NH$_{2}$/NH-terminated a-Si$_{3}$N$_{4}$ (4.3 and 4.3 nm⁻², respectively) versus OH-terminated a-SiO$_{2}$ (4.1 nm⁻²), initial uptake of HfCl4 after the inhibitor acetylacetone (enol) (100 Pa; a layer with a one-molecule gap in each cell wherever it stays), P$_{prec}$ = 10 Pa by transition-state theory on r2SCAN+rVV10 (no better than guessing on published processes) (remark: this method missed its lab check on sticking probabilities; first steps on ideal surfaces, not a film's selectivity; one patch of a glass that a learned potential made; the slab has a lower form; this approach missed its lab check on selectivity; uptake on Si3N4 may be too high) => log10 of the relative uptake rate, Si$_{3}$N$_{4}$ vs. SiO$_{2}$, at 150 °C 0.0, log10 of the relative uptake rate, Si$_{3}$N$_{4}$ vs. SiO$_{2}$, at 250 °C 0.0, log10 of the relative uptake rate, Si$_{3}$N$_{4}$ vs. SiO$_{2}$, at 350 °C 0.0